Computed values

Calculations on In2SSe2 (I41md) with GGA-PBEsol yield a hole effective mass (harmonic mean over directions) of 0.422 mₑ.